DFT results

[DFT (r2SCAN)] HfSi2N4 in R-3m: magnetization M = 0.00 Bohr magnetons per atom
[DFT (r2SCAN)] Bi2NiGeO6 in R3: magnetization M = 0.00 Bohr magnetons per atom
[DFT (r2SCAN)] K3NaO in Pm-3m: magnetization M = 0.00 Bohr magnetons per atom
[r2SCAN+U] LiGeVO4 in Imma: magnetization M = 0.00 Bohr magnetons per atom
[r2SCAN+U] NiTi13O28 in C2/m: magnetization M = 0.00 Bohr magnetons per atom
[r2SCAN+rVV10] KRhGa2 in P4/nmm: magnetization M = 0.00 Bohr magnetons per atom
[DFT-PBEsol] Mo2ZnN in P63/mmc: magnetization M = 0.00 Bohr magnetons per atom
[r2SCAN+rVV10] Na2PSe2S in C2/m: magnetization M = 0.00 Bohr magnetons per atom